First-principles data

FePtCu (010) (Imm2) (film thickness 9.1 Å) was studied in HISS, where its magnetic moment equals 1.2 μB per atom. A neutral bismuth vacancy defect (Vac_Bi) in Ti4C3Bi (R-3m) (periodic cell with 32 atoms) was studied in r2SCAN+SOC (remark: doubtful: the average over energy may be far from the value at the Fermi level itself, and can even change the other way), where its density of states N(E) averaged over approximately E_F ± 0.4 eV equals 0.518 states/eV per atom. Within SCAN0, substitutional gold on the nickel site (Au_Ni) in Ra2IrNiO6 (Fm-3m) (1/4 substitution) (remark: doubtful: the moment doesn't fit the electron count, so bands are partly filled on this k-mesh) is found to have a computed E_gap (HOMO-LUMO) of 0.000 eV, a M_tot per cell of 18.25 Bohr magnetons and a largest local spin magnetic moment μ_spin of 1.811 Bohr magnetons. Within r2SCAN, Hf6N5 (110) (C2/m) (film thickness 9.1 Å) is found to have a surface energy per unit area of 2.4 J m-2. Within CAM-B3LYP, Pb4Sn4Se2Te3S3 (C2/m) is found to have a computed band-gap energy of 2.2 eV. Within r2SCAN, a (100)-oriented slab of TiSiSb (≈9-Å-thick layer with the outermost Ti substituted by V, indices in the ordered crystal's lattice basis) is found to have a magnetic moment of 0.2 μB per atom. Heusler-type trimanganese silicide was studied in optB86b-vdW (remark: doubtful), where its density of states N(E) averaged over approximately E_F ± 0.4 eV equals 0.986 states/eV per atom, its electron spin polarization in an energy window around E_F equals 63.34 % and its largest local spin magnetic moment μ_spin equals 2.167 Bohr magnetons. Experimentally, it has an ordered moment of 0.19 μB (D0_3, for Mn, 4.2 K, B/D sites). Neutral copper in an interstitial position (Cu_i) in InGa2B2Sb5 (Cm) (periodic cell with 30 atoms) was studied in PBEsol, where its displacement d_max of the most displaced host atom equals 0.630 Å.